Computed values

transition-state theory on ωB97M-V//r²SCAN+rVV10 gives the reaction MoO2Cl2 → MoO2Cl* + Cl* on hydroxylated monoclinic ZrO2(-111) with 4.5 bridging OH nm⁻² (1.33 nm² surface unit cell, gas-phase pressure of 10 Pa) (remark: r2SCAN+rVV10 missed its lab check on sticking probabilities; includes a rearrangement of the surface; other bonds change too; with estimated vibrations) a common logarithm of the forward reaction rate coefficient (per second, from the adsorbed state) at 250 °C of 7.0.

transition-state theory on HSE06-D3(BJ)//r²SCAN+rVV10 gives the reaction H* + H* → H2(g) (recombinative desorption) at neighbouring atoms of two dimers in one row (Si-H and Si-H) on otherwise clean Si(001)-2×1 in which the first atom's dimer partner is one As atom (2.36 nm² surface cell) (remark: r2SCAN+rVV10 missed its lab check on barriers; a bare dimer is flat rather than buckled in some state) a log10 k (k in s⁻¹) at 400 °C of -2.2, a log10 k (k in s⁻¹) at 600 °C of 1.6, a log10 k (k in s⁻¹) at 800 °C of 4.0 and a log10 k (k in s⁻¹) at 1000 °C of 5.6.

HSE06 gives a Sn-on-Ti substitution in rutile titanium dioxide a shortest Sn–O bond length, q = +2 of 1.94 Å, an off-center displacement of Sn (charge state +2) of 0.28 Å, a shortest Sn–O bond length, q = +1 of 2.00 Å, an off-center displacement of Sn (charge state +1) of 0.08 Å, a shortest Sn–O bond length, q = 0 of 2.04 Å and an off-center displacement of Sn (charge state 0) of 0.00 Å.

PBEsol ΔSCF on r²SCAN+rVV10 geometries predicts that an N atom (bonded to 2 H and C, and to Hf of the surface; donating 2 H bonds to F) of intact adsorbed aniline on fluorinated (-111) facet of m-HfO2 (θ_F = 18.3 nm⁻²) (coverage 0.76 × 10¹⁴ cm⁻²) (remark: its lab check passed, but had no case like this; the surface is metastable, as it has a lower form; a bond of the surface opens) has a N 1s BE (vs. E_vac of the adsorbate-free surface, one-point calibration to experiment) of 406.73 eV.

ωB97M-V//ωB97X-D3(BJ) predicts that the breakup of the free negative ion SrF⁻ into atomic strontium and F⁻ (remark: not checked against measurements) has a dissociation energy (T = 0 K) of 2.99 eV.

r²SCAN+rVV10 predicts that 1T-SnS2 monolayer, free-standing, with adjacent upper-face and lower-face S vacancies at minimum separation and one Mg atom (at its energetically most favourable site) has an atom–sheet distance, measured from the sheet's mid-plane of 0.04 Å, a Q_B(Mg) of 1.68 e, a Hirshfeld spin population of Mg, N↑ − N↓ of 0.00 μ_B, a total magnetic moment of 0 μ_B and a r_min(Mg–S) of 2.47 Å.

r²SCAN+rVV10 predicts that one HF molecule on free-standing nanoporous monolayer h-BN (one six-atom ring removed, 6 rim atoms each terminated by one H) (at the vdW adsorption minimum) has a maximum displacement magnitude u_max among sheet atoms of 0.25 Å and a total spin magnetic moment of 0.00 μ_B.

B2GP-PLYP-D3(BJ)//ωB97X-D3(BJ) gives the ionizing electron–B(SiH3)3 collision in the gas phase that yields the B(SiH3)2 cation, a neutral SiH3 fragment and 2 free electrons (remark: not checked against measurements) a thermochemical threshold E_th(0 K) of 10.66 eV.

rev-vdW-DF2 predicts that CH3C(CH2)CH2 adsorbed on Si-terminated tetragonal MoSi2(112) has a nearest-neighbour C_ads–Si_surf distance of 1.95 Å and a maximum C–C bond distance in the adsorbate of 1.55 Å.

HSE06 ΔSCF on r²SCAN+rVV10 geometries gives a surface In atom (bonded to 3 P, and to O of the adsorbate; 0.5 Å below the adsorbate-free surface's top heavy atom) beside intact adsorbed acetylacetone (enol) on pristine InP (110) facet (coverage 0.68 × 10¹⁴ cm⁻²) (remark: its lab check passed, but had no case like this) an indium 3d5/2 core-electron binding energy shift (ΔCEBE) from the same level in the substrate of 0.17 eV.

r²SCAN on HSE06 geometries predicts that a Ge-on-Si substitution next to a N vacancy in β-silicon nitride [P6_3/m] (charge 0, spin 1/2, on the N site with 3 Si at a mean 1.73 Å, about Cs symmetry, nucleus: N with 3 Si at 1.71 to 1.72 Å, 4.69 Å from the atom with the most spin) has a ¹⁴N NQCC of -1.99 MHz and a local spin population from Voronoi analysis of 0.084 electrons.

ωB97X-D3(BJ) predicts that gaseous W(NH2)Cl4 has a net dipole moment of 2.42 D.

r²SCAN predicts that an O atom (bonded to 2 In and 2 Zn; 3.70 Å from the defect) at interstitial H (charge -1; as a hydroxyl; nearest metals Zn at 2.4 Å, Zn at 2.5 Å, Ga at 2.5 Å, Ga at 2.8 Å and In at 3.2 Å) in amorphous In-Ga-Zn oxide (In:Ga:Zn = 1:1:4) (remark: such values missed their lab check; a learned potential made the glass; it may ionize in a larger cell; metals trap two of the electrons, and in HSE06 such forms are almost never as stable as charge +1; includes a lasting rearrangement of the glass; the sign means little, as η is near 1) has a ¹⁷O quadrupolar coupling constant C_Q of -2.43 MHz and an electric-field-gradient (EFG) asymmetry η of 0.97.

r²SCAN predicts that an O atom (bonded to 2 In and 2 Ga; 2.57 Å from the defect) at interstitial H (charge -1; as H on metal; nearest metals In at 1.7 Å, In at 2.0 Å, Ga at 2.6 Å, Ga at 2.7 Å and Ga at 3.5 Å) in amorphous In-Ga-Zn oxide (In:Ga:Zn = 3:2:1) (remark: not checked against measurements; a learned potential made the glass; usually not the lowest form at this charge; without the cell's charged background, about 0.2 eV higher per unit of positive charge; with the core hole its sign may differ) has an O 1s binding energy shift without final-state effects, relative to the O average in the defect-free film of 0.39 eV and an initial-state contribution to the O 1s binding energy shift, referenced to the same atom with no defect present of 0.04 eV.

PBE0-D3(BJ) predicts that gaseous Al(NH2)2(NMe2) has a permanent electric dipole moment of 0.41 D, an E(HOMO) of -5.96 eV, a computed HOMO-LUMO energy gap of 5.48 eV, a ZPVE of 349.5 kJ mol⁻¹, an entropy at 298 K and standard pressure of 397 J/(mol K) and a harmonic IR peak position of the most intense band of 317 cm^-1.

r²SCAN+rVV10 gives a bilayer of GaSe-type In2SSe (S-In-In-Se from the bottom) on InSe in AbbA AbbA stacking (stacking written from the bottom layer up, anion sites capitalized, lattice mismatch fully accommodated by strain) (remark: not checked against measurements) a total energy relative to the AbbA BccB-stacked bilayer of 89.04 meV per unit cell, an interlayer separation measured between the facing planes of atoms of 3.832 Å and a potential step ΔV (upper minus lower vacuum) of 190.2 mV.